rhombohedral Ge2SbSe2 (R3m) by HSE06+D3 → magnetic moment 0.00 μB/atom
tetragonal BeWO4 (112) (I-4) by r2SCAN+rVV10 → surface energy 0.48 J/m2
tetragonal KCaWReO8 (I-4), temperature: 300 by HSE06 → mean lattice thermal conductivity with one isotope of each element at 300 K by the Boltzmann equation in HSE06 0.67 W/(m K), share of the heat-carrying phonons' scattering that is by four-phonon collisions at 300 K by the Boltzmann equation in HSE06 23.2 %, free path beyond which half of the heat is carried at 300 K by the Boltzmann equation in HSE06 2.3 nm
SrMgMo3O8 (P63mc), temperature: 300 by r2SCAN+U → lattice thermal conductivity along c at 300 K by the Boltzmann equation in r2SCAN+U 3.51 W/(m K)
trigonal Pt4TeSe4 (P-3m1), spin-orbit: if heavy by Ziman's formula (on r2SCAN's electron-phonon coupling, with PBEsol's spin-orbit correction) → rise of the phonon-limited resistivity with temperature at 300 K in r2SCAN, with any correction for spin-orbit coupling 0.349 % per K
cubic (SF3)(BF4) (I23), element: S by BSE on r2SCAN → depth of the S K edge's first peak under the conduction band by the Bethe-Salpeter equation 8.6 eV, linear dichroism of the S K edge 0.00 Mb
trigonal W5TeO18 (P-3) by r2SCAN+U → formation energy -1.98 eV/atom
TlSbSeS (P-1), (1-10) surface by r2SCAN+rVV10 → surface energy 0.29 J/m2
monoclinic LiMg2Si4As7 (P2_1) by LDA → calculated band gap 1.22 eV
tetragonal MgCoGe (P4/nmm) by r2SCAN → resistivity at 300 K 17.2 μΩ cm
rhombohedral TbFe6Sn4 (R-3m) by r2SCAN → shear modulus 43 GPa, Young's modulus 113 GPa
omega-Zr (P6/mmm) by linear response in r2SCAN → electron-phonon coupling λ 0.56 [experiment: Zr (hcp, P63/mmc): electron–phonon coupling constant = 0.41]